DFT results

Compound  Case  Functional  Remark  O 1s binding energy shift in the initial-state approximation, relative to the O mean in the pristine film [eV]  Initial-state oxygen 1s core-electron binding energy minus that of the same atom without the defect [eV]
amorphous InGaZnO₄ with a low mass density of 5.24 g cm⁻³  O atom (bonded to 3 In and 1 Zn; 2.74 Å from the defect) at an O vacancy holding one H (charge -1; as H on metal; the missing O was bonded to 2 In and 2 Zn; nearest metals In at 1.7 Å, Zn at 1.8 Å, In at 2.1 Å, Zn at 2.3 Å and Ga at 3.4 Å)  r2SCAN  not checked against measurements; a learned potential made the glass; it may ionize in a larger cell; metals trap two of the electrons, and in HSE06 such forms are almost never as stable as charge +1; without the cell's charged background, about 0.2 eV higher per unit of positive charge; with the core hole its sign may differ  -0.16  0.00